First-principles data

2×1-reconstructed Si(100) with both atoms of each dimer terminated by one H apiece, (1-ethyl-1,4-cyclohexadiene)(ethylbenzene)ruthenium adsorbed, 1.18 nm² cell / transition-state theory on HSE06-D3(BJ)//r2SCAN+rVV10 (remark: not checked against measurements) / log10 of the rate constant of molecular desorption in s⁻¹ (150 °C): 10.2 / log10 of the rate constant of molecular desorption in s⁻¹ (250 °C): 11.8 / log10 of the rate constant of molecular desorption in s⁻¹ (350 °C): 12.8